Computed values

Compound & Symmetry & Theory & Remark & Result \\
\hline
Zr2In & P63/mmc, #194 & DFT (r2SCAN) & - & modulus of rigidity 50 GPa; modulus of elasticity 130 GPa \\
In4Ga2O9 & Cmcm, #63 & hybrid DFT (HSE06) & - & magnetization M 0.0 Bohr magnetons per atom \\
CdRh2S4 & Fd-3m, #227 & DFT (r2SCAN) & - & magnetization M 0.0 Bohr magnetons per atom \\
Mg8Ni15CrO24 & Cmm2 & r²SCAN+U & the magnetic order is undecided & magnetization M 0.0 Bohr magnetons per atom \\
TaNi2Pd & P21/m & DFT (r2SCAN) & - & E_f -0.3 eV atom⁻¹ \\
Ni3MnO4 & Pm-3m, #221 & r²SCAN+U & - & bulk modulus B0 196 GPa \\
Mg11Zn4CrS16 & I4/mmm, #139 & DFT (r2SCAN) & - & density 3.30 g/cm^3; energy relative to competing phases 96 meV atom⁻¹; atomisation energy per atom 3.72 eV atom⁻¹; DOS(EF) 0.14 per eV per atom \\
V2MnB2 & P4/mbm, #127 & DFT (r2SCAN) & - & density 6.43 g/cm^3; energy relative to competing phases 47 meV atom⁻¹; atomisation energy per atom 5.68 eV atom⁻¹; DOS(EF) 0.57 per eV per atom \\